a regular Si-Si bond near the interface of SiO2 on Si(001) (model 3), 1.6 Å into the Si from interface 1, total charge 0, reaction: Si-Si + NH3 → Si-NH2 + H-Si
functional: hybrid DFT (HSE06)
remark: one path at one site in one model; not checked against measurements
energy of the initial state relative to the neutral site alone and NH3 in the gas: 0.20 eV
energy of the transition state relative to the neutral site alone and NH3 in the gas: 3.00 eV
energy of the final state relative to the neutral site alone and NH3 in the gas: 1.32 eV